Calculated properties

compound  symmetry  case  functional  remark  result
AlGa₃As₄  Amm2  neutral arsenic-on-aluminum antisite defect, 32-atom cell  PBE  -  mean outward shift of the defect site's first shell of neighbours 0.130 Å; largest shift of a host atom 0.141 Å
In₅PAs₄  Cm  neutral arsenic vacancy (site 1 of 4), 30-atom cell  r2SCAN  -  mean outward shift of the defect site's first shell of neighbours -0.309 Å; largest shift of a host atom 0.333 Å
NbYSi₄  Amm2  neutral yttrium vacancy, 30-atom cell  PBEsol  -  mean outward shift of the defect site's first shell of neighbours -0.127 Å; largest shift of a host atom 0.259 Å
C15 NaAu₂  -  neutral sodium-on-gold antisite defect, 24-atom cell  r2SCAN  -  mean outward shift of the defect site's first shell of neighbours 0.007 Å; largest shift of a host atom 0.084 Å
TiBa₂O₄  I4/mmm  neutral barium vacancy, 35-atom cell  PBE  -  mean outward shift of the defect site's first shell of neighbours 0.104 Å; largest shift of a host atom 0.170 Å
H₂Mg₂SiO₅  Cm  neutral hydrogen vacancy (site 1 of 2), 40-atom cell  PBEsol  doubtful: a label or description may not fit the structure that was computed  mean outward shift of the defect site's first shell of neighbours 0.188 Å
MoW₂N₃  P3m1  neutral nitrogen vacancy (site 5 of 6), 48-atom cell  PBE  -  mean outward shift of the defect site's first shell of neighbours -0.105 Å; largest shift of a host atom 0.142 Å
cubic ZrN  -  neutral zirconium vacancy, 54-atom cell  r2SCAN  -  mean outward shift of the defect site's first shell of neighbours 0.093 Å; largest shift of a host atom 0.093 Å
zinc-blende GaAs  F-43m  neutral Ga-on-As antisite, 54-atom cell  PBE  -  mean outward shift of the defect site's first shell of neighbours -0.013 Å; largest shift of a host atom 0.013 Å
Ga₂MnS₄  I4̄  neutral manganese-on-gallium antisite defect (site 1 of 2), 35-atom cell  PBE  -  mean outward shift of the defect site's first shell of neighbours 0.026 Å; largest shift of a host atom 0.036 Å
MoSiC₂  R3m  neutral silicon vacancy, 28-atom cell  PBE  -  mean outward shift of the defect site's first shell of neighbours 0.305 Å; largest shift of a host atom 0.329 Å
Au₃Pd  I4/mmm  neutral gold vacancy (site 1 of 2), 32-atom cell  PBEsol  -  mean outward shift of the defect site's first shell of neighbours -0.044 Å; largest shift of a host atom 0.064 Å
Mg7SeTe6  R-3m  neutral Mg vacancy (site 4 of 4), 42-atom cell  PBE  -  mean outward shift of the defect site's first shell of neighbours 0.045 Å; largest shift of a host atom 0.060 Å
NaSi₂  P4₁32  neutral sodium vacancy, 24-atom cell  r2SCAN  -  mean outward shift of the defect site's first shell of neighbours -0.012 Å; largest shift of a host atom 0.116 Å
hexagonal close-packed Ru  -  neutral single vacancy, 36-atom cell  PBEsol  -  mean outward shift of the defect site's first shell of neighbours -0.003 Å; largest shift of a host atom 0.024 Å
Mo₂W₂Ge₃Si₅  Pm  neutral germanium-on-molybdenum antisite defect (next to 3 Ge and 7 Si), 24-atom cell  r2SCAN  -  mean outward shift of the defect site's first shell of neighbours 0.063 Å; largest shift of a host atom 0.178 Å
WN  P6₃/mmc  neutral nitrogen vacancy, 32-atom cell  PBEsol  -  mean outward shift of the defect site's first shell of neighbours -0.034 Å; largest shift of a host atom 0.037 Å
ZrHfO4  I-4m2  neutral Hf vacancy, 30-atom cell  PBEsol  -  mean outward shift of the defect site's first shell of neighbours 0.197 Å; largest shift of a host atom 0.228 Å
MoTiLa₂N₄  P6̄m2  neutral titanium-on-molybdenum antisite defect, 32-atom cell  PBEsol  -  mean outward shift of the defect site's first shell of neighbours 0.018 Å; largest shift of a host atom 0.042 Å
TaK₃O₈  I4̄2m  neutral oxygen vacancy (5-fold site), 24-atom cell  r2SCAN  -  mean outward shift of the defect site's first shell of neighbours -0.615 Å; largest shift of a host atom 0.615 Å
AlIn₂N₃  P3m1  neutral aluminum-on-indium antisite defect (site 1 of 2), 24-atom cell  r2SCAN  -  mean outward shift of the defect site's first shell of neighbours -0.201 Å; largest shift of a host atom 0.248 Å
TiSrO₃  Amm2  neutral strontium vacancy, 40-atom cell  PBEsol  -  mean outward shift of the defect site's first shell of neighbours 0.081 Å; largest shift of a host atom 0.121 Å
FeKSe₂  C2/c  neutral selenium vacancy, 32-atom cell  PBEsol  -  mean outward shift of the defect site's first shell of neighbours 0.277 Å; largest shift of a host atom 0.315 Å
BiSbSeTe2  Cm  neutral Sb vacancy (site 1 of 2), 30-atom cell  r2SCAN+D3(BJ)  -  mean outward shift of the defect site's first shell of neighbours 0.003 Å; largest shift of a host atom 0.232 Å
beta-cristobalite SiO2  I-42d  neutral O vacancy, 24-atom cell  r2SCAN  -  mean outward shift of the defect site's first shell of neighbours -0.316 Å; largest shift of a host atom 0.685 Å
SnSi₄C₃Ge₂  Cm  neutral germanium-on-silicon antisite defect (site 2 of 4), 30-atom cell  LDA  -  mean outward shift of the defect site's first shell of neighbours 0.041 Å; largest shift of a host atom 0.055 Å
WMoS₃Se  P3m1  neutral selenium vacancy (next to 3 W), 36-atom cell  PBE+D3(BJ)  -  mean outward shift of the defect site's first shell of neighbours -0.060 Å; largest shift of a host atom 0.069 Å
AlP  Imm2  neutral aluminum vacancy, under -1% of biaxial strain in the (110) plane, 32-atom cell  PBEsol  -  mean outward shift of the defect site's first shell of neighbours -0.141 Å; largest shift of a host atom 0.157 Å
ReO3-type ScF₃  -  neutral fluorine vacancy, 32-atom cell  r2SCAN  -  mean outward shift of the defect site's first shell of neighbours -0.036 Å; largest shift of a host atom 0.059 Å
InGaY2N4  P-42m  neutral In-on-Ga antisite, 32-atom cell  PBE  -  mean outward shift of the defect site's first shell of neighbours 0.174 Å; largest shift of a host atom 0.175 Å
Zn₅S₄Se  I4̄  neutral sulfur vacancy, 30-atom cell  PBE  -  mean outward shift of the defect site's first shell of neighbours -0.117 Å; largest shift of a host atom 0.633 Å
Ge₅SiN₈  I4̄  neutral germanium vacancy (site 1 of 2), 28-atom cell  PBE  -  mean outward shift of the defect site's first shell of neighbours 0.048 Å; largest shift of a host atom 0.152 Å